First-principles data

orthorhombic AgCoScZn (Imm2, orthorhombic) / PET-OMat-S (machine-learned potential) / maximum zone-centre vibrational frequency of the computational cell 234.9 cm-1
monoclinic CdCu2S4Si (Pc, monoclinic) / HSE06 / lowest zone-centre optic mode frequency (negative when imaginary) 55.55 cm-1
TaAlCu4 (F-43m) / r²SCAN / atomic volume 13.1 Å3/atom
tetragonal CdGa2Nb (P4/mmm, tetragonal) / LDA / atomic volume 16.1 Å3/atom
NaSbSe2 (R-3m), +1.5% biaxial strain in the (11-20) plane / MS0 / calculated band gap 0.84 eV [experiment: unstrained NaSbSe2 (Fm-3m): band gap 1.3 eV (298 K, approximate)]
Ti6InSn (P-6m2) / GGA-PBEsol / stiffness matrix element C33 232.5 GPa / stiffness matrix element C44 31.11 GPa / polycrystalline Poisson's ratio ν (Hill average) 0.377 / polycrystalline longitudinal sound velocity 5.169 km s⁻¹ / S-wave velocity of the polycrystalline material 2.301 km s⁻¹ / θD^el 298.3 K
orthorhombic I3NaSn (Cmc21, orthorhombic) / r2SCAN+rVV10 / conduction-band effective mass 0.54 mₑ
cubic MgRhTiTl (F-43m, cubic) / PET-OMAD-S+D3(BJ) (machine-learned potential) / Voigt–Reuss–Hill shear modulus 23.49 GPa / isotropic Young's modulus in the Voigt–Reuss–Hill (VRH) scheme 66.72 GPa / stiffness matrix element C11 148.4 GPa / stiffness matrix element C12 133.9 GPa / stiffness matrix element C44 48.87 GPa / polycrystalline Poisson's ratio ν (Hill average) 0.420